Calculated properties

F in-diffusion at Al-terminated NiAl(100), most weakly bound atom of a 4.5 atoms/nm² F adlayer (3 per cell), the rest remaining adsorbed, from its most stable subsurface site within 2.15 Å of the surface to its most stable site at a depth of 2.15–4.3 Å / BEEF-vdW + harmonic transition-state theory on rescaled rev-vdW-DF2 geometries and vibrations (remark: not checked against measurements; metastable, as a structure with another adatom moved lies lower) / log₁₀ rate constant (s⁻¹) at 200 °C 1.8 / log₁₀ rate constant (s⁻¹) at 300 °C 3.7 / log₁₀ rate constant (s⁻¹) at 400 °C 5.0
a shorted capacitor of polar (Pca21) HfO2 (001) between Mo(110) electrodes, 8 cation planes thick, bcc Mo strained to fit the film, abrupt single-domain model, polarization counted from cubic fluorite, with 1 O added for each outermost cation at its top interface, polarized away from the top interface, planes counted from the interface that the polarization points away from / r²SCAN+rVV10 (remark: not checked against measurements) / average cation Bader charge in cation layer 7 2.65 e / average cation Bader charge in cation layer 8 2.31 e